First-principles data

crystal	space group	system	method	result	observed
face-centered cubic Ir	-	+3% biaxial strain in the (001) plane, other dimensions held	LDA	computed band gap 0.00 eV	unstrained Ir (fcc, Fm-3m): band gap 0 eV (a metal, no gap)
L12 AuAg3	-	-	PBEsol	longitudinal speed of sound in a polycrystal 3.728 km/s; transverse speed of sound in a polycrystal 1.659 km/s; elastic Debye temperature 218.2 K	-
luzonite-type In0.25Ga0.75P	-	-	HSE06@PBE	computed band gap 2.02 eV	-
zinc-blende GaAs	F-43m	at 4 GPa	PBE	mean electron mass 0.03 electron masses	GaAs (F-43m) at ambient pressure: electron mass 0.067 m_e (bulk)
Cd4SeS3	P-43m	-	PBE	volume 27.0 Å³ per atom	-
rhombohedral MoTiC	R3m, rhombohedral	on the lattice of TiTaC	r2SCAN	density of states within about 0.2 eV of the Fermi level 0.672 states/eV per atom; mean Fermi velocity 2.529 10⁵ m/s; Drude plasma energy (mean over directions) 3.033 eV; Drude plasma energy (in the basal plane) 2.904 eV; Drude plasma energy (along c) 3.276 eV; resistivity times mean free path, ρλ (mean over directions) 15.49 10⁻¹⁶ Ω m²	-
cubic AlCu2Sc	Fm-3m, cubic	-	LDA	bulk modulus 132 GPa	-
trigonal NbWHfC3	P3m1, trigonal	-	PET-OMAD-S (machine-learned potential)	energy of formation -0.54 eV per atom	-
rutile-type OsO2	-	-	LAK	density of states within about 0.2 eV of the Fermi level 0.338 states/eV per atom	-
rhombohedral MoWN	R3m, rhombohedral	-	PET-OMat-S (machine-learned potential)	energy of formation -0.23 eV per atom	-
trigonal Zn2MgSe2Te	P3m1, trigonal	-	mBJ	computed band gap 2.09 eV	-
orthorhombic PtIrMoW	Pmm2, orthorhombic	-	PBEsol	lowest optical phonon at the zone centre (negative if imaginary) 108.3 cm⁻¹; electron-phonon coupling constant λ 0.300; electrons' mean free path at 300 K 9.259 nm	-